Crystal & System & Method & Remark & log10 of the forward rate constant in s⁻¹ at 250 °C \\
\hline
clean (0001) facet of Ru & reaction CH3O3S* → CH3O2S* + O* at a full inhibitor layer of methanesulfonic acid (bound by MeSO3H → CH3SO3* + ½ H2; 5.7 per nm²), in-plane cell area 1.57 nm² & transition-state theory on optB88-vdW//r2SCAN+rVV10 & r2SCAN+rVV10 missed its lab check on layers' densities and losses; with estimated vibrations & 1.6 \\
amorphous SiO2 with 4.1 OH per nm² & reaction C4H11O2Si* + H* → C4H10 + H2O2Si* at a full inhibitor layer of butyltrihydroxysilane (bound by Si(nBu)(OH)3 + H* → SiC4H11O2* + H2O; 2.8 per nm²), 1.45 nm² cell & transition-state theory on rev-vdW-DF2//r2SCAN+rVV10 & r2SCAN+rVV10 missed its lab check on layers' densities and losses; a higher saddle may lie on the way; one patch of a glass that a learned potential made; the slab has a lower form; with estimated vibrations & -10.8 \\